{"compound": "PbSiGe2", "space_group": "P3m1", "method": "LAK", "remark": "doubtful", "density of states N(E) averaged over approximately E_F ± 0.4 eV [states/eV per atom]": 0.095}
{"compound": "Re2RuPtSi2", "space_group": "No. 31", "system": "(100) face, film 7.9 angstroms in thickness", "method": "GGA-PBE", "work function φ [eV]": 5.10}